First-principles data

When the point defect Bi_Zn in Bi6ZnO7(PO4)2 (C2) is calculated with r2SCAN with HSE06 band edges (remark: further charges may be stable), the zero-phonon line energy E_ZPL for capture of an electron by the defect with charge +3 is 2.77 eV, the lattice relaxation energy for electron capture by the +3 charge state is 1.31 eV, the ⟨ħω⟩ (e⁻ capture, initial q = +3) is 71 meV, the classical activation energy for non-radiative electron capture by a centre of charge +3 is 0.41 eV, the emission maximum assuming radiative electron capture by a center of charge +3 is 1.46 eV and the spectral width of the emission at room temperature (e⁻ capture, initial q = +3) is 0.76 eV.
We ran r2SCAN+rVV10 on YH2Cl (R-3m) and found that its layer thickness d (between outermost atomic centres) is 6.76 Å, its relaxation strain of the exfoliated layer is 0.0 %, its stacking period per layer in the parent crystal is 9.74 Å and its closest atomic contact between neighboring layers is 3.67 Å.
We ran HSE06 on a (101) slab of In2GeTe (I-42d) (terminated by a half-occupied layer of In, with Te beneath, from the bulk band edges) and found that its IP is 4.9 eV.
We ran r²SCAN on a (111) slab of TiMnIrGe (titanium manganese iridium germanide) (F-43m) (Ti-terminated, with Ir beneath) and found that its work function is 3.6 eV.
We ran r2SCAN+rVV10 with HSE06 band edges on the point defect H_i in KCdSb (potassium cadmium antimonide) (P4/nmm) and found that its donor level (+/0) above E_v is 0.36 eV and its donor ionization energy (+/0) is 0.01 eV.
When a (31-1) slab of KTlO (potassium thallium oxide) (C2/m) (KTlO-terminated, with KTlO beneath, from the bulk band edges) is calculated with HSE06, the IP is 3.6 eV.
When a (110) slab of intermetallic Sr3Ir4In4 (I-43m) (terminated by a half-occupied layer of Sr, with In beneath) is calculated with r²SCAN, the work function is 2.7 eV.
We ran r²SCAN on a (100) slab of intermetallic Ca4MgAu (F-43m) (terminated by 4 Ca, with Ca beneath) and found that its work function is 2.8 eV.
We ran r²SCAN on a (20-1) slab of KCu2(SO4)2(OH)2 (C2/m) (O-terminated, with SO and H beneath) and found that its surface energy per unit area is 0.4 J/m^2.
When Na vacancy in NaAu(IO3)4 (P1) is calculated with r2SCAN with HSE06 band edges, the number of unpaired electrons (q = +1) is 0.00, the number of unpaired electrons (q = 0) is 1 and the number of unpaired electrons (q = -1) is 0.00.
When the point defect H_i in I-copper tungsten sulfide (I-42m) is calculated with HSE06, the donor level (+/0) above E_v is 1.15 eV, the donor ionization energy (+/0) is 1.18 eV, the acceptor ionization energy (0/−) is 2.28 eV and the acceptor level (0/−) below E_c is 0.05 eV.
When the point defect Hf_i in zircon-type hafnium silicate is calculated with r2SCAN with HSE06 band edges, the transition level (4+/3+) above E_v is 3.17 eV, the transition level (4+/3+) below E_c is 4.08 eV, the triple donor level (3+/2+) above E_v is 4.28 eV, the triple donor level (3+/2+) below E_c is 2.96 eV, the double donor level (2+/+) above E_v is 5.14 eV and the double donor level (2+/+) below E_c is 2.10 eV.